Calculated properties

* gas-phase protolysis Pt(MeCp)(CH3)3 + (CH3)3CNH2 → Pt((CH3)3CNH)(MeCp)(CH3)2 + CH4: ωB97M-V//ωB97X-D3(BJ) (remark: this method missed its lab check on transition metals' reaction enthalpies) reaction enthalpy at 298 K 27.4 kJ/mol, Gibbs energy of reaction at 100 °C and 1 bar 49.6 kJ/mol, Gibbs energy of reaction at 200 °C and 1 bar 55.2 kJ/mol, Gibbs energy of reaction at 300 °C and 1 bar 60.7 kJ/mol, Gibbs energy of reaction at 400 °C and 1 bar 66.2 kJ/mol
* gas-phase abstraction SiH(N(CH3)2)3 + CH3 → SiH(N(CH2)(CH3))(N(CH3)2)2 + CH4: PBE0-D3(BJ)//ωB97X-D3(BJ) reaction enthalpy at 298 K -60.2 kJ/mol
* gas-phase oxidative addition of CH$_4$ to Ru(C$_6$H$_6$) to form RuH(C$_6$H$_6$)(CH$_3$): r²SCAN-D4//ωB97X-D3(BJ) (ωB97X-V for some structures) (remark: the same calculation in ωB97M-V missed its lab check on transition metals' reaction enthalpies) reaction enthalpy at 298 K -98.3 kJ/mol
* gas-phase protolytic ligand exchange between NbBr$_5$ and (CH$_3$)$_3$CNH$_2$ forming Nb((CH$_3$)$_3$CNH)Br$_4$ and HBr: r²SCAN-D4//ωB97X-D3(BJ) (remark: the same calculation in ωB97M-V missed its lab check on transition metals' reaction enthalpies) reaction enthalpy at 298 K 14.9 kJ/mol
* the gas-phase ligand exchange Ru(CH2CHCH2)2(cod) + Al(CH3)3 → Ru(CH2CHCH2)(CH3)(cod) + Al(CH2CHCH2)(CH3)2, cod: 1,5-cyclooctadiene: PBE0-D3(BJ)//ωB97X-D3(BJ) (remark: not checked against measurements) reaction enthalpy at 298 K 119.9 kJ/mol
* protolytic elimination of HCl from RuCl₃I + HI to form RuCl₂I₂ in the gas phase: PBE0-D3(BJ)//ωB97X-D3(BJ) (remark: the same calculation in ωB97M-V missed its lab check on transition metals' reaction enthalpies; a ground state's spin is unsure) reaction enthalpy at 298 K -40.8 kJ/mol
* protonolysis reaction Pt(OH)F$_5$(g) + H$_2$O(g) → Pt(OH)$_2$F$_4$(g) + HF(g): CCSD(T)//ωB97X-D3(BJ) (remark: the same calculation in ωB97M-V missed its lab check on transition metals' reaction enthalpies; a large T1 diagnostic; strong spin-orbit coupling is left out) reaction enthalpy at 298 K -77.1 kJ/mol
* gas-phase abstraction Ru(CH3)Cp(CO)2 + NH2 → Ru(CH2)Cp(CO)2 + NH3: PW6B95-D3(BJ)//ωB97X-D3(BJ) (remark: the same calculation in ωB97M-V missed its lab check on transition metals' reaction enthalpies) reaction enthalpy at 298 K -31.0 kJ/mol